DFT results

* Zr3SSeTe4 in P3m1: HSE06 (remark: doubtful: it includes the strain energy of another functional's geometry) enthalpy of formation -1.2 eV per atom
* MgHg4Te5 in I-4m2: BLYP+D3(BJ) atomic volume 34 A^3/atom
* Ti2As in P4/nmm: PBEsol (remark: without LO-TO splitting) highest optical phonon frequency at Γ 388 cm-1
* stannite CuZn2InS4, +0.8% uniaxial strain parallel to [110]: PBEsol (remark: without LO-TO splitting) highest optical phonon frequency at Γ 333 cm-1